Computed values

When Br3 Cr1 Fr1 (No. 12) is calculated with r2SCAN+U+rVV10 shifted to the HSE06 gap, the refractive index n at 38° from [100] (λ = 589 nm) is 1.87, the n_b(589 nm) is 1.88 and the index of refraction at 589 nm for light polarized 40° from the c-axis is 1.91.
When BiPS4 (Ibca) is calculated with r2SCAN+rVV10, the CBM effective mass is 0.49 m0.